Calculated properties

With MACE-MPA-0 (machine-learned potential), we obtain for the (10-11) surface of MnFe6Ge6 in P6/mmm (7.5 Å film) a surface energy of 1.3 J/m^2.

With r²SCAN+rVV10, we obtain for a Nb-on-vanadium substitution (Nb_V) (site 2 of 3) in Ni3 Ru1 Si5 V3 in R3m (1-in-9 replacement) (remark: doubtful: it includes the strain energy of another functional's geometry) a substitution energy E_sub of 0.0 eV.